Q: What does r2SCAN+rVV10 give for Ag<sub>3</sub>Br<sub>8</sub>Th (space group R-3m)?
A: The exfoliation energy normalised by in-plane area is 12.7 meV/Å², the energy cost per atom of exfoliating a layer is 60 meV atom⁻¹, the monolayer DOS at E$_{F}$ is 0.50 per eV per atom and the work function of the layer is 6.67 eV.

Q: What does r2SCAN+rVV10 give for rhombohedral ordered Mg$_{0.75}$Cd$_{0.25}$Br$_{2}$ (space group R$\bar{3}$m)?
A: The exfoliation energy normalised by in-plane area is 11.7 meV/Å², the energy cost per atom of exfoliating a layer is 50 meV atom⁻¹, the monolayer ionization potential is 7.57 eV and the single-layer electron affinity is 3.35 eV.

Q: What does r2SCAN+rVV10 give for triclinic bismuth copper fluoride (Bi$_{2}$CuF$_{12}$) (space group P$\bar{1}$)?
A: The exfoliation energy normalised by in-plane area is 21.3 meV/Å², the energy cost per atom of exfoliating a layer is 34 meV atom⁻¹ and the monolayer ionization potential is 8.99 eV.

Q: What does r2SCAN+rVV10 give for In2SiF6 (space group Fmmm)?
A: The exfoliation energy normalised by in-plane area is 14.6 meV/Å², the energy cost per atom of exfoliating a layer is 35 meV atom⁻¹, the monolayer ionization potential is 6.30 eV and the single-layer electron affinity is 2.00 eV.

Task: estimate the r2SCAN+rVV10 result for C7H4BClF3KO (space group P21/c).
Answer: exfoliation energy normalised by in-plane area 12.2 meV/Å², energy cost per atom of exfoliating a layer 8 meV atom⁻¹, monolayer ionization potential 6.06 eV and single-layer electron affinity 3.04 eV

Task: estimate the r2SCAN+rVV10 result for hexagonal moly disulfide (space group P6$_{3}$/mmc).
Answer: exfoliation energy normalised by in-plane area 20.8 meV/Å², energy cost per atom of exfoliating a layer 61 meV atom⁻¹, E$_{exf}$ (lower-energy stacking) 22.5 meV/Å² and monolayer ionization potential 6.15 eV

Task: estimate the r2SCAN+rVV10 result for orthorhombic gold aluminum sulfide (AuAlS$_{2}$) (space group Pccm).
Answer: exfoliation energy normalised by in-plane area 17.7 meV/Å², energy cost per atom of exfoliating a layer 86 meV atom⁻¹ and E$_{exf}$ (lower-energy stacking) 20.7 meV/Å²

Task: estimate the r2SCAN+rVV10 result for Pb2HgO2Cl2 (space group C2/m).
Answer: exfoliation energy normalised by in-plane area 28.8 meV/Å², energy cost per atom of exfoliating a layer 94 meV atom⁻¹ and monolayer ionization potential 6.35 eV

Q: What does r2SCAN+rVV10 give for GeTe (space group R-3m)?
A: The exfoliation energy normalised by in-plane area is 29.8 meV/Å², the energy cost per atom of exfoliating a layer is 208 meV atom⁻¹ and the E$_{exf}$ (lower-energy stacking) is 30.2 meV/Å².

Q: What does r2SCAN+rVV10 give for monoclinic C$_{4}$H$_{4}$CdCl$_{2}$N$_{6}$ (space group C2/c)?
A: The exfoliation energy normalised by in-plane area is 26.8 meV/Å², the energy cost per atom of exfoliating a layer is 34 meV atom⁻¹, the monolayer ionization potential is 7.29 eV, the single-layer electron affinity is 2.78 eV and the geometric thickness of one layer (without vdW radii) is 10.56 Å.

Q: What does r2SCAN+rVV10 give for NbSeS (space group R3m)?
A: The exfoliation energy normalised by in-plane area is 23.2 meV/Å², the energy cost per atom of exfoliating a layer is 77 meV atom⁻¹, the vacuum level difference between the two sides of the monolayer is 0.25 eV and the geometric thickness of one layer (without vdW radii) is 3.24 Å.

Q: What does r2SCAN+rVV10 give for monoclinic barium tetrachloroaluminate (space group P2/c)?
A: The exfoliation energy normalised by in-plane area is 8.1 meV/Å², the energy cost per atom of exfoliating a layer is 33 meV atom⁻¹, the monolayer ionization potential is 8.41 eV, the single-layer electron affinity is 2.04 eV and the geometric thickness of one layer (without vdW radii) is 5.22 Å.

Q: What does r2SCAN+rVV10 give for CuTe2I (space group P21/c)?
A: The exfoliation energy normalised by in-plane area is 20.1 meV/Å², the energy cost per atom of exfoliating a layer is 109 meV atom⁻¹ and the monolayer ionization potential is 5.31 eV.

Task: estimate the r2SCAN+rVV10 result for monoclinic PbGe$_{2}$Br$_{6}$ (space group C2/m).
Answer: exfoliation energy normalised by in-plane area 11.5 meV/Å², energy cost per atom of exfoliating a layer 56 meV atom⁻¹ and E$_{exf}$ (lower-energy stacking) 11.9 meV/Å²

Task: estimate the r2SCAN+rVV10 result for trigonal Ge$_{2}$Sb$_{2}$Se$_{5}$ (space group P$\bar{3}$m1).
Answer: exfoliation energy normalised by in-plane area 19.6 meV/Å², energy cost per atom of exfoliating a layer 30 meV atom⁻¹ and monolayer ionization potential 5.30 eV

Q: What does r2SCAN+U+rVV10 give for CoMn3O8 (space group R-3m)?
A: The exfoliation energy normalised by in-plane area is 21.7 meV/Å², the energy cost per atom of exfoliating a layer is 51 meV atom⁻¹, the monolayer ionization potential is 8.82 eV and the single-layer electron affinity is 6.85 eV.

Task: estimate the r2SCAN+rVV10 result for ScPu2Br6 (space group C2/m).
Answer: exfoliation energy normalised by in-plane area 12.7 meV/Å², energy cost per atom of exfoliating a layer 56 meV atom⁻¹ and E$_{exf}$ (lower-energy stacking) 12.9 meV/Å²

Task: estimate the r2SCAN+rVV10 result for YBrCl2 (space group C2/m).
Answer: exfoliation energy normalised by in-plane area 9.8 meV/Å², energy cost per atom of exfoliating a layer 51 meV atom⁻¹, monolayer ionization potential 8.24 eV and single-layer electron affinity 3.28 eV

Q: What does r2SCAN+rVV10 give for orthorhombic calcium aluminum nitride (Ca$_{4}$AlN) (space group Cmcm)?
A: The exfoliation energy normalised by in-plane area is 60.6 meV/Å², the energy cost per atom of exfoliating a layer is 177 meV atom⁻¹, the E$_{exf}$ (lower-energy stacking) is 62.1 meV/Å², the monolayer DOS at E$_{F}$ is 0.52 per eV per atom and the work function of the layer is 2.79 eV.

Task: estimate the r2SCAN+rVV10 result for ZnNiTe (space group R3m).
Answer: exfoliation energy normalised by in-plane area 24.9 meV/Å², energy cost per atom of exfoliating a layer 59 meV atom⁻¹, monolayer DOS at E$_{F}$ 0.59 per eV per atom, vacuum level difference between the two sides of the monolayer 0.40 eV and geometric thickness of one layer (without vdW radii) 4.98 Å

Task: estimate the r2SCAN+U+rVV10 result for monoclinic tin vanadium iodide (Sn$_{2}$VI$_{6}$) (space group C2/m).
Answer: exfoliation energy normalised by in-plane area 11.6 meV/Å², energy cost per atom of exfoliating a layer 64 meV atom⁻¹ and E$_{exf}$ (lower-energy stacking) 12.2 meV/Å²

Q: What does r2SCAN+rVV10 give for orthorhombic intermetallic TiMoBi (space group Cmcm)?
A: The exfoliation energy normalised by in-plane area is 30.0 meV/Å², the energy cost per atom of exfoliating a layer is 55 meV atom⁻¹, the E$_{exf}$ (lower-energy stacking) is 34.5 meV/Å², the monolayer DOS at E$_{F}$ is 0.87 per eV per atom and the work function of the layer is 4.01 eV.

Q: What does r2SCAN+rVV10 give for triclinic C$_{34}$H$_{18}$O$_{20}$Sr$_{5}$ (space group P$\bar{1}$)?
A: The exfoliation energy normalised by in-plane area is 13.6 meV/Å², the energy cost per atom of exfoliating a layer is 12 meV atom⁻¹, the monolayer ionization potential is 5.83 eV and the single-layer electron affinity is 1.91 eV.

Q: What does r2SCAN+rVV10 give for orthorhombic tungsten dioxydifluoride (space group Cmcm)?
A: The exfoliation energy normalised by in-plane area is 24.1 meV/Å², the energy cost per atom of exfoliating a layer is 72 meV atom⁻¹ and the monolayer ionization potential is 9.13 eV.

Task: estimate the r2SCAN+rVV10 result for trigonal CoTeSe (space group P3m1).
Answer: exfoliation energy normalised by in-plane area 35.5 meV/Å², energy cost per atom of exfoliating a layer 132 meV atom⁻¹, E$_{exf}$ (unrelaxed layer) 43.0 meV/Å², monolayer DOS at E$_{F}$ 0.45 per eV per atom and vacuum level difference between the two sides of the monolayer 0.62 eV

Task: estimate the r2SCAN+rVV10 result for GeS (space group Cmcm).
Answer: exfoliation energy normalised by in-plane area 30.9 meV/Å², energy cost per atom of exfoliating a layer 114 meV atom⁻¹, monolayer ionization potential 4.75 eV, single-layer electron affinity 3.20 eV and geometric thickness of one layer (without vdW radii) 2.41 Å

Task: estimate the r2SCAN+rVV10 result for Mn2Ga2Se5 (space group P-3m1).
Answer: exfoliation energy normalised by in-plane area 16.3 meV/Å², energy cost per atom of exfoliating a layer 23 meV atom⁻¹, monolayer ionization potential 4.42 eV and single-layer electron affinity 4.03 eV

Task: estimate the r2SCAN+rVV10 result for triclinic VSiTe$_{3}$ (space group P$\bar{1}$).
Answer: exfoliation energy normalised by in-plane area 19.7 meV/Å², energy cost per atom of exfoliating a layer 80 meV atom⁻¹ and monolayer ionization potential 5.32 eV

Q: What does r2SCAN+rVV10 give for orthorhombic intermetallic Ba$_{3}$Pt (space group Cmmm)?
A: The exfoliation energy normalised by in-plane area is 30.7 meV/Å², the energy cost per atom of exfoliating a layer is 221 meV atom⁻¹, the E$_{exf}$ (lower-energy stacking) is 35.6 meV/Å², the monolayer DOS at E$_{F}$ is 0.92 per eV per atom and the work function of the layer is 2.32 eV.

Task: estimate the r2SCAN+rVV10 result for trigonal tin telluride (Sn$_{4}$Te$_{5}$) (space group P$\bar{3}$m1).
Answer: exfoliation energy normalised by in-plane area 21.1 meV/Å², energy cost per atom of exfoliating a layer 38 meV atom⁻¹, monolayer DOS at E$_{F}$ 0.37 per eV per atom, work function of the layer 5.01 eV and geometric thickness of one layer (without vdW radii) 14.79 Å

Q: What does r2SCAN+U+rVV10 give for rhombohedral magnesium vanadium bromide (Mg$_{3}$VBr$_{8}$) (space group R$\bar{3}$m)?
A: The exfoliation energy normalised by in-plane area is 12.0 meV/Å², the energy cost per atom of exfoliating a layer is 50 meV atom⁻¹, the monolayer ionization potential is 6.18 eV, the single-layer electron affinity is 2.81 eV and the geometric thickness of one layer (without vdW radii) is 3.01 Å.

Q: What does r2SCAN+rVV10 give for monoclinic niobium palladium telluride (Nb$_{2}$PdTe$_{6}$) (space group C2/m)?
A: The exfoliation energy normalised by in-plane area is 23.4 meV/Å², the energy cost per atom of exfoliating a layer is 94 meV atom⁻¹, the monolayer DOS at E$_{F}$ is 0.23 per eV per atom, the monolayer band overlap is 0.60 eV and the work function of the layer is 4.82 eV.